DFT results

We ran r2SCAN+rVV10 on TlPbYBr6 in P-31c, no. 163 and found that its average Bader charge of Tl is 0.73 e, its average Bader charge of Pb is 1.22 e, its average Bader charge of Y is 2.09 e and its average Bader charge of Br is -0.67 e.
We ran r2SCAN+rVV10 on NbMo2Te2Se4 in P3m1 and found that its logarithmic derivative of the magnetic moment with respect to volume is -0.02 and its B is 33.0 GPa.